{"formula": "alpha-quartz silicon dioxide", "xc": "SCAN", "remark": "doubtful: it includes the strain energy of another functional's geometry", "ΔE relative to the rutile structure [meV atom⁻¹]": -115.7}